Computed values

crystal, space group, case, functional, mean NN distance [Å], mean distance d_avg of the 6 nearest atoms from the Nb site [Å]
Nb1 S4 W1, P-6m2, on the lattice of WVS4, PBE+D3(BJ), 2.417, 2.431